DFT results

compound	symmetry	theory	mean bond length between the Cr site and its 8 nearest neighbours [Å]
WCr$_{10}$	C2/m	DFT (r2SCAN)	2.479